Calculated properties

Q: What does GGA-PBEsol give for Ga2AlAsSb2 (Imm2)?
A: The K<sub>0</sub> is 58 GPa.